Calculated properties

1. Sr2ScGeS5 (Cmc21): r2SCAN states at the Fermi level 0.061 per eV per atom
2. Cs3KNp2Se6 (C2/m): r2SCAN+rVV10 sizes of spin moments (with spin-orbit coupling, Np) 2.83 μB
3. HfGaAl (Cmmm): r2SCAN theoretical band gap 0.00 eV
4. RbLa2Ti2TaO10 (P4mm): r2SCAN shifted to the HSE06 gap refractive index at long wavelengths 2.04, electronic permittivity 4.16, refractive index at 589 nm 2.09, birefringence at long wavelengths 0.063, birefringence at 589 nm 0.062, Abbe number 31
5. C9H6FNO2 (P21/c): r2SCAN+rVV10 formation energy -0.36 eV/atom
6. CdNiGe2O6 (C2/c): r2SCAN+U energy above hull 9 meV/atom, density 5.84 g/cm³
7. LaMoB3 (P21/m): r2SCAN bulk modulus 175 GPa
8. InPuBr4 (C2/c): r2SCAN+rVV10 shifted to the HSE06 gap theoretical onset above band gap 0.29 eV, onset of direct absorption at 10 per μm 4.83 eV, direct absorption at 589 nm 0.00 per μm, efficiency of an ideal solar cell 0.5 μm thick by direct absorption 8.0 %